DFT results

Formula, Space group, System, Functional, Remark, Result
nickel monoaluminide, "Pm-3m, no. 221", point defect Ge_Al, DFT-PBEsol, not checked against measurements, "formation energy relative to the most stable Ge site in the extreme Ni-rich limit, where a native defect has zero formation energy 0.00 eV; formation energy relative to the most stable Ge site in the extreme Al-rich limit, where a native defect has zero formation energy 0.00 eV; ΔE_f relative to the most stable Ge site (midpoint chemical potentials) 0.00 eV"
scandium trialuminide, "Pm-3m, no. 221", point defect Ge_Al, DFT (r2SCAN), not checked against measurements, "formation energy relative to the most stable Ge site in the extreme Al-rich limit, where a native defect has zero formation energy 0.00 eV; formation energy relative to the most stable Ge site in the extreme Sc-rich limit, where a native defect has zero formation energy 0.00 eV; ΔE_f relative to the most stable Ge site (midpoint chemical potentials) 0.00 eV"
tantalum disilicide, "P6222, no. 180", point defect Ge_Si, RPBE, not checked against measurements, "formation energy relative to the most stable Ge site in the extreme Ta-rich limit, where a native defect has zero formation energy 0.00 eV; formation energy relative to the most stable Ge site in the extreme Si-rich limit, where a native defect has zero formation energy 0.00 eV; ΔE_f relative to the most stable Ge site (midpoint chemical potentials) 0.00 eV"
nickel disilicide, "Fm-3m, no. 225", point defect Ge_i, DFT (r2SCAN), not checked against measurements; the real crystal may never be dilute in its defects, "formation energy relative to the most stable Ge site in the extreme Ni-rich limit, where a native defect has zero formation energy 5.16 eV; formation energy relative to the most stable Ge site in the extreme Si-rich limit, where a native defect has zero formation energy 4.41 eV; ΔE_f relative to the most stable Ge site (midpoint chemical potentials) 4.79 eV"
platinum monosilicide, "Pnma, no. 62", point defect Ge_Si, RPBE, "not checked against measurements; the crystal distorts easily, so it may depend on the cell", "formation energy relative to the most stable Ge site in the extreme Pt-rich limit, where a native defect has zero formation energy 0.00 eV; formation energy relative to the most stable Ge site in the extreme Si-rich limit, where a native defect has zero formation energy 0.00 eV; ΔE_f relative to the most stable Ge site (midpoint chemical potentials) 0.00 eV"
nickel monosilicide, "Pnma, no. 62", point defect Ge_Ni, DFT-PBEsol, not checked against measurements, "formation energy relative to the most stable Ge site in the extreme Ni-rich limit, where a native defect has zero formation energy 4.28 eV; formation energy relative to the most stable Ge site in the extreme Si-rich limit, where a native defect has zero formation energy 0.15 eV; ΔE_f relative to the most stable Ge site (midpoint chemical potentials) 2.21 eV"